First-principles data

| Formula | Symmetry | Theory | Result |
|---|---|---|---|
| Ta-Ru-Al compound TaRu₂Al | I4̄m2 | r2SCAN | volume 14.7 Å³ per atom |
| Ba₂CdO₃ (barium cadmium oxide) | P3̄m1 | mBEEF | mean electron mass 0.45 electron masses |